Simulation summary

Formula	Symmetry	Functional	avg. NN distance at the Cs site (12 neighbors) [angstrom]
Cs2Al2Se3S	Pm	PBEsol	3.918